{"compound": "ordered Ge0.5Sn0.5O2", "space_group": "P2_1/c", "system": "-0.8% isotropic strain within the (001) plane", "method": "DFT-PBE", "energy relative to the unstrained structure [meV atom⁻¹]": 1.359, "mean in-plane normal stress in the tension-positive convention [GPa]": -2.474}
{"compound": "Al2Ge4O11", "space_group": "P-1", "system": "[010] axis strained uniaxially by -1%", "method": "r2SCAN+D3(BJ)", "computed lowest direct bandgap [eV]": 2.881}
{"compound": "Ga3Nd", "space_group": "Pm-3m", "method": "DFT-PBEsol", "electronic DOS in a window of about ±0.4 eV centered on the Fermi energy [states/eV per atom]": 1.620, "maximum spin magnetic moment on a single atom [μB]": 3.178}
{"compound": "ordered Ge0.5Si2.5N4", "space_group": "Pm", "system": "[010] axis strained uniaxially by +1%", "method": "DFT-PBEsol", "computed band gap E_g [eV]": 3.83}